At the r2SCAN+rVV10 level, the Ba-Ni-Rh-Zn compound Ba4NiRh2Zn (P-6m2) shows a 3d-projected electron count per Zn site in the occupied bands of 10 and an occupied Zn 3d band center relative to the Fermi level of -7.30 eV. At the r²SCAN level, Ca2CoSi2 (calcium cobalt silicide) (C2/m) shows a 3d-projected electron count per Co site in the occupied bands of 8.0, an occupied Co 3d band center relative to the Fermi level of -1.89 eV, a 3p-projected electron count per Si site in the occupied bands of 3.5 and an occupied Si 3p band center relative to the Fermi level of -2.42 eV. According to r²SCAN, C6Cs2FeN6Zn (Fm-3m) has a density-of-states mass of conduction electrons of 7.1 m₀, a 300 K effective density of conduction-band states NC of 4.7e+20 cm^-3, an energy separation between the two lowest conduction bands of 0.00 eV, an effective mass of holes of 3.3 m₀, a m*_DOS,h of 13 m₀ and a hole effective density of states (Nv) at 300 K of 1.2e+21 cm^-3. At the r2SCAN+U+rVV10 level, Cl10K4OW2 (I4/mmm) shows an elastic stiffness C11 of 34.7 GPa, an elastic stiffness C12 of 8.5 GPa, an elastic stiffness C13 of 13.8 GPa, an elastic stiffness C33 of 39.7 GPa, an elastic stiffness C44 of 12.4 GPa and an elastic stiffness C66 of 6.7 GPa. At the r2SCAN+rVV10 level, Cs4PbCd3Cl12 (cesium lead cadmium chloride) (Im-3m) shows a distance between the nearest cadmium and chlorine atoms of 2.54 Å, a distance between the nearest lead and chlorine atoms of 2.78 Å and a distance between the nearest cesium and chlorine atoms of 3.76 Å. According to r²SCAN, the Fe-Co-Al compound Fe5Co6Al (Immm) has a total magnetic moment per atom of 2.07 μB/atom. According to r²SCAN, Li4ICl3 (Pmn21) has a calculated direct band gap of 5.67 eV and a calculated band gap with SOC of 5.44 eV. At the r²SCAN level, the La-Mg-Fe-Al compound LaMgFe2Al7 (Pbam) shows a modulus of the magnesium nuclear quadrupole coupling e²Qq/h of 13.8 MHz and a position of the highest-frequency peak in the magnesium NQR spectrum of 4.10 MHz.